| Crystal | Symmetry | System | Theory | Remark | Result |
|---|---|---|---|---|---|
| B2 NbRu | #221 | - | TPSS | - | density of states within about 0.2 eV of the Fermi level 1.600 states/eV per atom; mean Fermi velocity 3.326 10⁵ m/s |
| SiGe3 | P-6m2 | -1% uniaxial strain along [1-100] | B3PW91 | - | calculated band gap 1.07 eV |
| Sr2HfPbO6 | Fm-3m | - | MACE-MPA-0 (machine-learned potential) | - | bulk modulus 144 GPa |
| CuAlTe2 | P3m1 | -1% biaxial strain in the (0001) plane | AM05 | without LO-TO splitting | top optical phonon 355 cm⁻¹ |